Calculations on a Ga atom (bonded to 4 O at 1.86 to 1.92 Å) in a-Ga<sub>2</sub>O<sub>3</sub> (melt-quench model no. 7, without defects) with r²SCAN (remark: such values missed their lab check; a learned potential made the glass) yield a quadrupole coupling C_Q of ⁷¹Ga of 13.9 MHz and a field-gradient asymmetry η of 0.53.

With r²SCAN, we obtain for a Ga atom (bonded to 5 O; 3.46 Å from the defect) at interstitial H (charge -1; as H on metal; nearest metals Zn at 1.6 Å, Ga at 1.9 Å, Ga at 2.9 Å, Ga at 2.9 Å and Ga at 3.0 Å) in amorphous Ga-Zn-O with Ga:Zn = 2:1 (remark: such values missed their lab check; a learned potential made the glass; usually not the lowest form at this charge; the sign means little, as η is near 1) a quadrupole coupling C_Q of ⁷¹Ga of -9.7 MHz and a field-gradient asymmetry η of 0.95.

With LAK on r²SCAN geometries, we obtain for a Ga atom (neighbours O at 1.86, 1.92, 1.93 and 2.15 Å; H at 1.54 Å; nearest metal Ga at 3.04 Å; 1.54 Å from the defect) at interstitial H (charge -1; as H on metal; nearest metals Ga at 1.5 Å, Ga at 2.3 Å, Ga at 2.9 Å, Ga at 3.3 Å and In at 3.4 Å) in amorphous In-Ga oxide (In:Ga = 1:5) (remark: such values missed their lab check; a learned potential made the glass; usually not the lowest form at this charge) a quadrupole coupling C_Q of ⁷¹Ga of -33.6 MHz and a field-gradient asymmetry η of 0.36.

With r²SCAN, we obtain for a Ga atom (bonded to 5 O at 1.84 to 2.15 Å) in amorphous In-Ga-O with In:Ga = 1:2 (melt-quench model no. 6, without defects) (remark: such values missed their lab check; a learned potential made the glass) a quadrupole coupling C_Q of ⁷¹Ga of -30.6 MHz and a field-gradient asymmetry η of 0.33.

With r²SCAN, we obtain for a Ga atom (bonded to 4 O at 1.85 to 1.93 Å) in amorphous Ga-Zn-O with Ga:Zn = 5:1 (melt-quench model no. 3, without defects) (remark: such values missed their lab check; a learned potential made the glass) a quadrupole coupling C_Q of ⁷¹Ga of 25.8 MHz and a field-gradient asymmetry η of 0.43.

With r²SCAN, we obtain for a Ga atom (bonded to 4 O; to 5 O without the defect; 2.78 Å from the defect) at interstitial H (charge -1; as a hydroxyl; nearest metals Ga at 2.4 Å, Ga at 2.4 Å, Ga at 2.5 Å, In at 2.6 Å and Ga at 2.8 Å) in amorphous indium gallium zinc oxide with an atomic ratio of In:Ga:Zn = 1:4:1 (remark: such values missed their lab check; a learned potential made the glass; metals trap two of the electrons, and in HSE06 such forms are almost never as stable as charge +1; includes a lasting rearrangement of the glass) a quadrupole coupling C_Q of ⁷¹Ga of -22.2 MHz and a field-gradient asymmetry η of 0.74.

With HSE06 on r²SCAN geometries, we obtain for a Ga atom (bonded to 4 O; to 5 O without the defect; 3.39 Å from the defect) at an O vacancy holding one H (charge -1; as H on metal; the missing O was bonded to 1 In and 2 Ga; nearest metals In at 1.5 Å, Ga at 2.1 Å, Ga at 2.1 Å, In at 3.2 Å and Ga at 3.4 Å) in amorphous In-Ga-O with In:Ga = 2:1 (remark: such values missed their lab check; a learned potential made the glass; the structure isn't a minimum in HSE06; it may ionize in a larger cell; metals trap two of the electrons, and in HSE06 such forms are almost never as stable as charge +1) a quadrupole coupling C_Q of ⁷¹Ga of -18.2 MHz.

Calculations on a Ga atom (bonded to 4 O; 3.67 Å from the defect) at an O vacancy with one H 3.5 Å away (charge -1; as H on metal; the missing O was bonded to 1 Ga and 3 Zn; the metals nearest to the vacant site are Zn at 1.5 Å, Ga at 1.7 Å, Zn at 2.0 Å, In at 3.3 Å and Ga at 3.5 Å) in amorphous indium gallium zinc oxide with an atomic ratio of In:Ga:Zn = 3:2:1 with LAK on r²SCAN geometries (remark: such values missed their lab check; a learned potential made the glass; metals trap two of the electrons, and in HSE06 such forms are almost never as stable as charge +1) yield a quadrupole coupling C_Q of ⁷¹Ga of 17.2 MHz.

With HSE06 on r²SCAN geometries, we obtain for a Ga atom (bonded to 5 O at 1.85 to 2.04 Å) in amorphous indium gallium zinc oxide with an atomic ratio of In:Ga:Zn = 1:3:6 (melt-quench model no. 8, without defects) (remark: such values missed their lab check; a learned potential made the glass) a quadrupole coupling C_Q of ⁷¹Ga of -19.5 MHz.

Calculations on a Ga atom (bonded to 4 O; 3.16 Å from the defect) at an O vacancy (charge 0; the missing O was bonded to 1 In, 1 Ga and 1 Zn; nearest metals Ga at 1.7 Å, Zn at 1.7 Å, In at 2.9 Å, Ga at 3.1 Å and Ga at 3.2 Å) in amorphous indium gallium zinc oxide with an atomic ratio of In:Ga:Zn = 1:2:1 with LAK on r²SCAN geometries (remark: such values missed their lab check; a learned potential made the glass; includes a lasting rearrangement of the glass) yield a quadrupole coupling C_Q of ⁷¹Ga of -22.7 MHz.

With LAK on r²SCAN geometries, we obtain for a Ga atom (bonded to 4 O; 3.77 Å from the defect) at interstitial H (charge -1; as H on metal; nearest metals Ga at 1.6 Å, Zn at 1.7 Å, Zn at 2.7 Å, Ga at 2.7 Å and Ga at 3.2 Å) in amorphous Ga-Zn oxide (Ga:Zn = 1:1) (remark: such values missed their lab check; a learned potential made the glass; usually not the lowest form at this charge; includes a lasting rearrangement of the glass) a quadrupole coupling C_Q of ⁷¹Ga of 22.4 MHz.

Calculations on a Ga atom (bonded to 4 O at 1.82 to 1.97 Å) in amorphous indium gallium zinc oxide with an atomic ratio of In:Ga:Zn = 2:3:1 (melt-quench model no. 6, without defects) with r²SCAN (remark: such values missed their lab check; a learned potential made the glass) yield a quadrupole coupling C_Q of ⁷¹Ga of 26.3 MHz and a field-gradient asymmetry η of 0.33.